Calculated properties

We ran ωB97M-V//ωB97X-D3(BJ) on the complex of MoO2(SiCl3)F with HF resulting from gas-phase silyl group transfer between MoO2F2 and SiHCl3 (in the singlet electronic state) (remark: not checked against measurements) and found that its enthalpy at 298 K relative to the separated reactants is 85.3 kJ/mol.